Computed values

When the orthorhombic MgCdZnTe3(010) surface in Imm2 (8.9 Å thick film) is calculated with HSE06, the ionization energy is 5.95 eV.
When the tetragonal VN(110) surface in I4_1md (7.5 Å thick film) is calculated with LDA, the ionization energy is 3.64 eV.
When the rhombohedral NaAcPo2(11-20) surface in R-3m (7.2 Å thick film) is calculated with PBEsol, the ionization energy is 3.92 eV.
When the monoclinic SiGe(010) surface in Cm (H-terminated 7.9 Å slab) is calculated with PBEsol, the ionization energy is 4.56 eV.
We ran EV93 on the trigonal MgPb2S2Se(11-20) surface in P3m1 (10.1 Å thick film) and found that its ionization energy is 4.20 eV.
We ran HISS on the tetragonal RbIn4I5(110) surface in I4/m (7.7 Å thick film) and found that its ionization energy is 5.81 eV.
When the rhombohedral NaAgF2(100) surface in R-3m (13.6 Å thick film) is calculated with HISS+SOC, the ionization energy is 7.38 eV.
When a sheet of rhombohedral ZnS2C2O6F6 in R-3 (1-layer) is calculated with r2SCAN+rVV10, the ionization energy is 8.17 eV.
We ran LDA on the monoclinic InAl3P3As(010) surface in Cm (9.9 Å thick film) and found that its ionization energy is 5.63 eV.
When the (11-20) surface of SrTa2O6 in P-31m (10.6 Å film) is calculated with r2SCAN, the ionization energy is 7.96 eV.
We ran HSE12 on the orthorhombic CsK2Cl3(010) surface in Immm (9.8 Å thick film) and found that its ionization energy is 7.13 eV.
When the orthorhombic SnGe3(001) surface in Cmcm (H-terminated 8.3 Å slab) is calculated with optB88-vdW, the ionization energy is 4.69 eV.
We ran LDA+U on a sheet of orthorhombic PuI3 in Cmcm (thickness of 2 layers) and found that its ionization energy is 6.03 eV.
We ran r2SCAN on the (11-20) surface of HgZn4STe4 in R3m (4.3 Å film) and found that its ionization energy is 5.69 eV.
We ran r2SCAN on the (001) surface of BeP2 in P21/c (10.3 Å film) and found that its ionization energy is 5.35 eV.
When the (100) surface of TaVO5 in P4/n (3.4 Å film) is calculated with r2SCAN (remark: doubtful: the cell's symmetry or starting geometry may have kept it from a lower structure), the ionization energy is 6.79 eV.
When the (100) surface of RbAuSeS2 in C2/c (12.1 Å film) is calculated with MVS (remark: doubtful: the cells may differ in a second way, such as a distortion that only some of them made, so their differences needn't come from the stated change), the ionization energy is 5.26 eV.
When a sheet of B2S2O9 is calculated with r2SCAN, the ionization energy is 10.00 eV.
We ran r2SCAN on the tetragonal PdCrO4(110) surface in I4_1md (6.7 Å thick film) and found that its ionization energy is 6.54 eV.
When the (010) surface of Sr4O3F2 in C2/m (3.6 Å film) is calculated with HSEsol, the ionization energy is 4.16 eV.
When an As atom occupying a Se lattice site in a sheet of HgTeSe2 (1 out of 24) is calculated with HSE12, the ionization energy is 6.06 eV.
When the (11-20) surface of Rb2LiCoCl6 in P-3m1 (6.8 Å film) is calculated with r2SCAN, the ionization energy is 6.49 eV.
When a sheet of Pt4S3Se5 is calculated with vdW-DF2 (remark: doubtful), the ionization energy is 5.91 eV.
We ran PBEsol+D3(BJ) on a sheet of InGaSe2 in Pmm2 (2 layers) and found that its ionization energy is 5.58 eV.
When the rhombohedral InSbTe2(10-10) surface in R-3m (7.7 Å thick film) is calculated with r2SCAN, the ionization energy is 4.55 eV.
We ran r2SCAN on the orthorhombic SnGe2(001) surface in Imma (H-terminated 6.0 Å slab) and found that its ionization energy is 4.58 eV.
When a sheet of orthorhombic GeAs2 in Pbam (1-layer) is calculated with r2SCAN+D3(BJ), the ionization energy is 5.38 eV.
When the rhombohedral CuPbF6(11-20) surface in R-3 (10.8 Å thick film) is calculated with HSE06, the ionization energy is 9.62 eV.
When the trigonal Rb2LiRhBr6(10-10) surface in P-3m1 (18.9 Å thick film) is calculated with PBEsol, the ionization energy is 5.15 eV.
We ran BEEF-vdW on a sheet of monoclinic Cu2ZrS3 in P2_1/m (thickness of 2 layers) (remark: doubtful: the cells may differ in a second way, such as a distortion that only some of them made, so their differences needn't come from the stated change) and found that its ionization energy is 5.46 eV.
When the (001) surface of BaCu2Se2 in Pnma (10.6 Å film) is calculated with r2SCAN, the ionization energy is 2.90 eV.
We ran PBEsol on a sheet of monoclinic Mo2SSe2Te in Cm (1-layer) (remark: doubtful) and found that its ionization energy is 5.40 eV.